{"formula": "the gas-phase oxidative addition Ir(acac)(cod) + CH3OH → IrH(CH3O)(acac)(cod)", "case": "acac: acetylacetonate, cod: 1,5-cyclooctadiene", "xc": "transition-state theory with Eckart tunneling on r²SCAN-D4//ωB97X-D3(BJ)", "remark": "the same calculation in ωB97M-V missed its lab check on rates; may be far slower at low pressure", "log10 of the high-pressure-limit rate constant (cm³ molecule⁻¹ s⁻¹) at 100 °C": -29.4, "log10 of the high-pressure-limit rate constant (cm³ molecule⁻¹ s⁻¹) at 200 °C": -26.4, "log10 of the high-pressure-limit rate constant (cm³ molecule⁻¹ s⁻¹) at 300 °C": -24.4, "log10 of the high-pressure-limit rate constant (cm³ molecule⁻¹ s⁻¹) at 400 °C": -22.9}
{"formula": "the gas-phase protolysis SnCl2I2 + HI → SnClI3 + HCl", "xc": "transition-state theory with Eckart tunneling on CCSD(T)//ωB97X-D3(BJ)", "remark": "the same calculation in ωB97M-V missed its lab check on rates; its basis overbinds saddles with such heavy atoms, so the barrier is probably too low", "log10 of the high-pressure-limit rate constant (cm³ molecule⁻¹ s⁻¹) at 100 °C": -24.6, "log10 of the high-pressure-limit rate constant (cm³ molecule⁻¹ s⁻¹) at 200 °C": -22.3, "log10 of the high-pressure-limit rate constant (cm³ molecule⁻¹ s⁻¹) at 300 °C": -20.8, "log10 of the high-pressure-limit rate constant (cm³ molecule⁻¹ s⁻¹) at 400 °C": -19.7}
{"formula": "the gas-phase abstraction SiF4 + GeH3 → SiF3 + GeH3F", "xc": "transition-state theory with Eckart tunneling on PW6B95-D3(BJ)//ωB97X-D3(BJ)", "log10 of the high-pressure-limit rate constant (cm³ molecule⁻¹ s⁻¹) at 100 °C": -34.4, "log10 of the high-pressure-limit rate constant (cm³ molecule⁻¹ s⁻¹) at 200 °C": -29.7, "log10 of the high-pressure-limit rate constant (cm³ molecule⁻¹ s⁻¹) at 300 °C": -26.7, "log10 of the high-pressure-limit rate constant (cm³ molecule⁻¹ s⁻¹) at 400 °C": -24.5}
{"formula": "gas-phase ligand-exchange reaction NbBr5 + SiH(CH3)3 → NbHBr4 + SiBr(CH3)3", "xc": "transition-state theory with Eckart tunneling on r²SCAN-D4//ωB97X-D3(BJ)", "remark": "not checked against measurements", "log10 of the high-pressure-limit rate constant (cm³ molecule⁻¹ s⁻¹) at 100 °C": -21.8, "log10 of the high-pressure-limit rate constant (cm³ molecule⁻¹ s⁻¹) at 200 °C": -20.4, "log10 of the high-pressure-limit rate constant (cm³ molecule⁻¹ s⁻¹) at 300 °C": -19.5, "log10 of the high-pressure-limit rate constant (cm³ molecule⁻¹ s⁻¹) at 400 °C": -18.8}